Fe2Pd6Sb in Fmmm by r2SCAN meta-GGA => states at the Fermi level 0.39 per eV per atom
C₁₅H₁₀ClNO₄S in P1̄ by HSE06 hybrid DFT => calculated band gap 2.66 eV